When FeCu2Al7 (P4/mnc) is calculated with r²SCAN, the incompressibility is 123 GPa.